First-principles data

Calculations on Ta5Mo2C8 (tantalum molybdenum carbide) [#139] with r²SCAN yield a shear modulus of 205 GPa and a Young's modulus of 500 GPa.

Calculations on MgTaCoZn [F-43m] with r²SCAN yield a shear modulus of 61 GPa and a Young's modulus of 162 GPa.

With r2SCAN+U, we obtain for Sr2Ti6O13 [C2/m] a shear modulus of 62 GPa and a Young's modulus of 161 GPa.

Calculations on MgZrS3 (magnesium zirconium sulfide) [#148] with r2SCAN+rVV10 yield a shear modulus of 35 GPa and a Young's modulus of 92 GPa.

Calculations on W10Sb3Se17 [#6] with r2SCAN+rVV10 yield a shear modulus of 31 GPa and a Young's modulus of 77 GPa.

With r²SCAN, we obtain for Pt2GaGe2 [P63/mmc] a shear modulus of 42 GPa and a Young's modulus of 114 GPa.

With r²SCAN, we obtain for the Y-Hf-Au compound YHf2Au7 [#59] a shear modulus of 40 GPa and a Young's modulus of 108 GPa.

Calculations on NaTl2Cd(PO4)3 [#15] with r2SCAN+rVV10 yield a shear modulus of 31 GPa and a Young's modulus of 83 GPa.